First-principles data

| crystal | theory | remark | result |
|---|---|---|---|
| P63/mmc InSe(0001) on P63/mmc Al5C3N(0001) | r2SCAN+rVV10 | - | work of separation 0.326 J/m²; shortest distance across 3.16 Å; interface dipole 0.100 eV |
| HfNBr on SnSe2 | r2SCAN+rVV10 with HSE06 band edges | this method failed a lab check: barrier for holes | hole barrier from the lower sheet into the upper 0.486 eV |
| P-3m1 Tm2O2S (0001)/Fd-3m Si (111) heterointerface, fit 3 | r2SCAN+rVV10 with HSE06 band edges | 4f levels left out | valence offset (film less substrate) -2.58 eV; conduction offset (film less substrate) 0.433 eV |
| β-Ga2O3/β-In0.25Ga1.75O3 on β-Ga2O3(010) | a dielectric-dependent hybrid+SOC | this method failed a lab check: barrier for holes | hole barrier from the first layer into the second 0.0427 eV |